According to GW (G0W0@PBE), trigonal ordered Hf0.5Ti0.5S2 (space group P-3m1, trigonal) ((0001) in-plane biaxial strain of +2%, no out-of-plane cell relaxation) has a calculated VBM–CBM gap of 1.1 eV.

At the DFT-PBEsol level, vacancy-ordered double perovskite SnCs2I6 ((001) in-plane biaxial strain of -3%) shows a calculated VBM–CBM gap of 0.0 eV.

At the DFT (LDA) level, CdZnGe4O10 (space group Amm2) shows a calculated VBM–CBM gap of 1.0 eV.

At the DFT-PBEsol level, tetragonal Zn3Sb2 (space group P42/nmc, tetragonal) shows a calculated VBM–CBM gap of 0.0 eV.